Simulation summary

According to DFT (r2SCAN), the vacancy-C pair (V_O–C_Si) in α-quartz SiO2 (charge +2) (remark: such values missed their lab check; an unsure alignment) has an initial-state Si 2p binding-energy shift from the perfect crystal (one atom 3.7 Å from the defect's centre) of 2.15 eV, an initial-state Si 2p binding-energy shift from the perfect crystal (one atom 3.9 Å from the defect's centre) of 1.49 eV, an initial-state Si 2p binding-energy shift from the perfect crystal (one atom 4.1 Å from the defect's centre) of 2.02 eV, an initial-state O 1s binding-energy shift from the perfect crystal (one atom 4.2 Å from the defect's centre) of 3.89 eV, an initial-state O 1s binding-energy shift from the perfect crystal (one atom 4.7 Å from the defect's centre) of 1.62 eV and an initial-state Si 2p binding-energy shift from the perfect crystal (one atom 5.0 Å from the defect's centre) of 1.97 eV.
According to DFT (r2SCAN), N on Si's site next to a vacancy of Si in diamond cubic Si (Fd-3m) (charge +1) (remark: such values missed their lab check; one k-point can split like atoms by about 0.3 eV; the frozen core may make Si's shifts 10 to 20% too large) has an initial-state Si 2p binding-energy shift from the perfect crystal (mean over 3 atoms 2.5 Å from the defect's centre) of 1.03 eV, an initial-state Si 2p binding-energy shift from the perfect crystal (mean over 3 atoms 3.1 Å from the defect's centre) of 0.75 eV, an initial-state Si 2p binding-energy shift from the perfect crystal (mean over 6 atoms 3.8 Å from the defect's centre) of 0.30 eV, an initial-state Si 2p binding-energy shift from the perfect crystal (mean over 2 atoms 4.0 Å from the defect's centre) of 0.35 eV and an initial-state Si 2p binding-energy shift from the perfect crystal (mean over 3 atoms 4.6 Å from the defect's centre) of 0.03 eV.
According to DFT (r2SCAN), a B dopant on a C site in 4H-SiC (4H polytype, charge -1, on the C site with 4 Si at 1.89 Å) (remark: such values missed their lab check; the frozen core may make Si's shifts 10 to 20% too large) has an initial-state Si 2p binding-energy shift from the perfect crystal (mean over 4 atoms 1.9 Å from the defect's centre) of -1.09 eV.
At the DFT (r2SCAN) level, a Si interstitial in beta-Si3N4 (charge -2) (remark: such values missed their lab check; the frozen core may make Si's shifts 10 to 20% too large) shows an initial-state Si 2p binding-energy shift from the perfect crystal (one atom 0.0 Å from the defect's centre) of -4.58 eV, an initial-state Si 2p binding-energy shift from the perfect crystal (mean over 2 atoms 2.4 Å from the defect's centre, the lower in value of 2 sorts there) of -1.25 eV, an initial-state Si 2p binding-energy shift from the perfect crystal (one atom 2.4 Å from the defect's centre, the higher in value of 2 sorts there) of -1.10 eV, an initial-state Si 2p binding-energy shift from the perfect crystal (one atom 2.6 Å from the defect's centre) of -1.08 eV, an initial-state Si 2p binding-energy shift from the perfect crystal (mean over 2 atoms 3.3 Å from the defect's centre) of -0.62 eV and an initial-state Si 2p binding-energy shift from the perfect crystal (mean over 2 atoms 3.9 Å from the defect's centre) of -1.24 eV.
At the DFT (r2SCAN) level, the vacancy-C pair (V_O–C_N) in sinoite (Si2N2O) (charge +1) (remark: such values missed their lab check; the frozen core may make Si's shifts 10 to 20% too large) shows an initial-state Si 2p binding-energy shift from the perfect crystal (one atom 1.3 Å from the defect's centre) of -0.07 eV, an initial-state Si 2p binding-energy shift from the perfect crystal (mean over 2 atoms 2.6 Å from the defect's centre) of -0.19 eV, an initial-state Si 2p binding-energy shift from the perfect crystal (one atom 3.5 Å from the defect's centre) of 1.45 eV, an initial-state Si 2p binding-energy shift from the perfect crystal (one atom 4.2 Å from the defect's centre) of 0.86 eV and an initial-state Si 2p binding-energy shift from the perfect crystal (one atom 4.8 Å from the defect's centre) of 0.86 eV.